DFT results

PBEsol predicts that perovskite SrZrO3:Zn,Nb (1 Zn_Zr + 2 Nb_Zr per 8 f.u.) (most stable configuration found, fully relaxed, P-1 symmetry, pseudocubic a ≤ b ≤ c) (remark: the same calculation in r2SCAN+rVV10 missed its lab check) has a soft-mode wavenumber along a of 153 1/cm, a soft phonon frequency for polarization along b of 82 1/cm, a frequency of the c-polarised soft phonon of 94 1/cm, a soft-mode fraction of the ionic dielectric tensor component ε_ion,aa of 0.08, a relative weight of the soft mode in the phonon part of the permittivity (E ∥ b) of 0.09 and a soft-mode fraction of the ionic dielectric constant along c of 0.09. LDA predicts that a rutile cell of 16 TiO2 formula units in which 1 Y and 1 V occupy Ti sites (lowest-energy configuration found, relaxed to zero stress, space group P1, parent rutile axes with a ≤ b) (remark: the same calculation in r2SCAN+rVV10 missed its lab check; the rutile cell can't hold a distortion that may lower it; the cell is polar, so this may be a frozen ferroelectric's response; undoped rutile TiO2 comes out much too soft) has a soft-mode wavenumber along a of 59 1/cm, a soft phonon frequency for polarization along b of 59 1/cm, a frequency of the c-polarised soft phonon of 74 1/cm, a soft-mode fraction of the ionic dielectric tensor component ε_ion,aa of 0.29, a relative weight of the soft mode in the phonon part of the permittivity (E ∥ b) of 0.26 and a soft-mode fraction of the ionic dielectric constant along c of 0.23. r2SCAN+rVV10 predicts that perovskite BaZrO3 with 1 Al substituting for Zr and 1 H interstitial per 8 formula units (cell relaxed to zero stress, most favorable configuration found, in space group Pm, pseudocubic coordinate system with a ≤ b ≤ c) (remark: this method missed its lab check; functionals disagree on whether it's polar; its symmetry isn't settled) has a soft-mode wavenumber along a of 120 1/cm, a soft phonon frequency for polarization along b of 122 1/cm, a frequency of the c-polarised soft phonon of 115 1/cm, a soft-mode fraction of the ionic dielectric tensor component ε_ion,aa of 0.26, a relative weight of the soft mode in the phonon part of the permittivity (E ∥ b) of 0.19 and a soft-mode fraction of the ionic dielectric constant along c of 0.20. LDA predicts that P-doped rutile TiO2 (4 P on Ti sites and 1 Ti vacancy per 16 formula units) (lowest-energy configuration found, relaxed to zero stress, space group P1, parent rutile axes with a ≤ b) (remark: the same calculation in r2SCAN+rVV10 missed its lab check; the rutile cell can't hold a distortion that may lower it; the cell is polar, so this may be a frozen ferroelectric's response; undoped rutile TiO2 comes out much too soft) has a soft-mode wavenumber along a of 152 1/cm, a soft phonon frequency for polarization along b of 98 1/cm, a frequency of the c-polarised soft phonon of 89 1/cm, a soft-mode fraction of the ionic dielectric tensor component ε_ion,aa of 0.11, a relative weight of the soft mode in the phonon part of the permittivity (E ∥ b) of 0.16 and a soft-mode fraction of the ionic dielectric constant along c of 0.11.